compound, method, remark, result
"largely disordered IrZr on a-ZrO₂, interfacial oxygen 4.5 nm⁻²", r2SCAN with HSE06 band edges, a learned potential made the glass; doubtful, φ_Bp 3.985 eV
R3m MoS2(0001) on Fd-3m Ag2MoO4(111), r2SCAN+rVV10, -, interface separation energy 0.58 J m-2; shortest nearest-neighbour distance across the interface 2.62 Å; interface dipole potential step ΔV -1.13 eV
lanthanum (111) on top of niobium pentoxide (100) (B-type pentoxide structure), r2SCAN+rVV10 with HSE06 band edges, -, φ_Bn 0.26 eV
cubic cadmium selenide (100) with a holmium arsenide (100) overlayer, r2SCAN+rVV10, this method failed a lab check: work of separation, interface separation energy 0.63 J m-2
cubic copper(I) iodide (110) on SrN₆ (011), r2SCAN+rVV10 with HSE06 band edges, -, VBO (CuI − SrN₆) 2.10 eV; CBO (CuI − SrN₆) -0.26 eV
niobium pentoxide (001) on aluminum arsenide (110), r2SCAN+rVV10 with HSE06 band edges, -, VBO (Nb₂O₅ − AlAs) -2.75 eV; CBO (Nb₂O₅ − AlAs) -0.62 eV
lead zirconate (001) with a HoMg (100) overlayer, r2SCAN+rVV10, this method failed a lab check: work of separation, interface separation energy 2.17 J m-2
Mo(110) on HfSiO4(100) (zircon structure), r2SCAN+rVV10, -, film–substrate separation 1.97 Å
palladium thiophosphate (0001) with a niobium monoboride (001) overlayer, r2SCAN+rVV10, this method failed a lab check: work of separation, interface separation energy 2.21 J m-2
Pm-3n Nb3Au(100) on P4/nmm WO3(001), r2SCAN+rVV10, -, shortest nearest-neighbour distance across the interface 2.09 Å; interface dipole potential step ΔV -1.52 eV
P21/m TiS3(001) on Fm-3m SrF2(111), r2SCAN+rVV10 with HSE06 band edges, -, VBO (TiS₃ − SrF₂) 3.42 eV; CBO (TiS₃ − SrF₂) -4.56 eV
platinum silicide contact to O-terminated diamond (001), r2SCAN with HSE06 band edges, this method failed its lab check, φ_Bn 2.96 eV; φ_Bp 2.34 eV